Computed values

Crystal, Space group, Theory, Volume [Å³/atom]
Bi₄Te₄SeS, "P2/m, no. 10", vdW-DF3-opt2, 32.0